DFT results

Crystal & System & Functional & ⁶⁹Ga nuclear quadrupole coupling eQV_zz/h [MHz] & N↑ − N↓ in the atom's Voronoi cell [electrons] \\
\hline
hexagonal GaN & Mn$_{Ga}$–As$_{N}$, charge +2, spin 1, about C3v symmetry, nucleus: Ga with 4 N at 1.93 to 1.95 Å, 5.82 Å from the atom with the most spin, mean of 6 alike & DD-PBE0 on HSE06 geometries & -6.67 & 0.001 \\